Calculated properties

Q: What does SCAN+rVV10 give for ZrNbCO (space group P4/mmm) (on the lattice of ZrNbCN)?
A: The density of states within about 0.2 eV of the Fermi level is 0.373 states/eV per atom and the mean Fermi velocity is 7.758 10⁵ m/s.

Task: estimate the SevenNet-0 (machine-learned potential) result for PdSi2 (space group I4/mcm) (lattice parameters set to CoSi2 values) (remark: without LO-TO splitting).
Answer: highest zone-center phonon frequency 575 cm-1